Relaxed structures from a DFT study of the gas-phase protolysis Co(Me-amd)2 + HCl → Co(Me-amd)Cl + HMe-amd; HMe-amd: N,N'-dimethylacetamidine, Me-amd: N,N'-dimethylacetamidinate

They can include metastable forms and fragments. Learned potentials proposed many of the starting structures.

The products' complex (8 C, 1 Cl, 1 Co, 19 H and 4 N atoms, quartet), relaxed in ωB97X-D3(BJ):
33
pbc="F F F"
Co 0.357 -0.679 0.591
C -0.138 -3.033 -3.434
H 0.271 -3.999 -3.111
H -1.175 -3.2 -3.77
H 0.457 -2.685 -4.294
N -0.061 -2.123 -2.31
C -0.414 -0.826 -2.331
C -0.924 -0.296 -3.648
H -0.119 -0.325 -4.398
H -1.288 0.733 -3.568
H -1.743 -0.929 -4.02
N -0.295 -0.107 -1.254
C -0.659 1.308 -1.267
H -0.446 1.728 -0.275
H -0.074 1.884 -2.004
H -1.733 1.46 -1.468
C -1.83 0.185 2.96
H -1.619 -0.245 3.958
H -2.287 1.181 3.119
H -2.593 -0.451 2.489
N -0.665 0.233 2.11
C 0.417 0.935 2.434
C 0.482 1.787 3.675
H -0.374 2.478 3.706
H 1.41 2.369 3.734
H 0.412 1.145 4.567
N 1.41 0.787 1.566
C 2.712 1.386 1.744
H 3.225 1.04 2.661
H 2.678 2.492 1.772
H 3.35 1.105 0.893
Cl 0.965 -2.849 0.599
H 0.29 -2.489 -1.425

The reactants' complex (8 C, 1 Cl, 1 Co, 19 H and 4 N atoms, quartet), relaxed in ωB97X-D3(BJ):
33
pbc="F F F"
Co -0.158 -0.03 -0.056
C -0.204 -3.007 -1.544
H 0.138 -3.48 -0.612
H -1.155 -3.498 -1.83
H 0.541 -3.248 -2.326
N -0.352 -1.588 -1.33
C -0.751 -0.762 -2.297
C -1.081 -1.232 -3.689
H -0.195 -1.702 -4.145
H -1.417 -0.411 -4.333
H -1.87 -1.998 -3.648
N -0.81 0.494 -1.88
C -1.176 1.614 -2.716
H -1.04 2.539 -2.137
H -0.542 1.696 -3.617
H -2.231 1.572 -3.043
C 2.818 0.632 1.307
H 3.191 1.418 1.988
H 3.19 -0.343 1.669
H 3.268 0.815 0.32
N 1.373 0.659 1.167
C 0.563 0.523 2.244
C 1.072 0.644 3.653
H 1.884 -0.077 3.825
H 0.283 0.474 4.395
H 1.49 1.652 3.802
N -0.679 0.3 1.893
C -1.773 0.216 2.838
H -1.887 1.142 3.426
H -1.659 -0.629 3.541
H -2.709 0.06 2.283
Cl 0.816 3.419 0.219
H 1.064 2.138 0.632

The products' complex (8 C, 1 Cl, 1 Co, 19 H and 4 N atoms, quartet), relaxed in ωB97X-D3(BJ):
33
pbc="F F F"
Co 0.234 -0.736 0.582
C -0.234 -2.865 -3.568
H 0.009 -3.889 -3.257
H -1.247 -2.876 -4.004
H 0.481 -2.573 -4.355
N -0.145 -2.015 -2.401
C -0.36 -0.688 -2.385
C -0.723 -0.057 -3.706
H 0.09 -0.214 -4.431
H -0.908 1.018 -3.617
H -1.625 -0.535 -4.116
N -0.247 -0.029 -1.269
C -0.474 1.415 -1.237
H -0.318 1.765 -0.208
H 0.23 1.963 -1.886
H -1.505 1.681 -1.526
C -1.966 0.27 2.883
H -1.849 -0.211 3.873
H -2.327 1.302 3.057
H -2.766 -0.269 2.354
N -0.762 0.225 2.089
C 0.371 0.793 2.491
C 0.465 1.587 3.769
H -0.323 2.355 3.798
H 1.44 2.073 3.887
H 0.299 0.919 4.629
N 1.386 0.57 1.665
C 2.733 1.02 1.926
H 3.159 0.594 2.853
H 2.814 2.121 1.992
H 3.38 0.698 1.097
Cl 0.589 -2.962 0.532
H 0.101 -2.451 -1.511
